Calculated properties

Q: What does PBE give for the (110) surface of NaLaS2 (sodium lanthanum disulfide) (space group I4_1/amd) (8.1 Å thin film) (remark: doubtful: it includes the strain energy of another functional's geometry)?
A: The specific surface energy is 0.77 J m-2.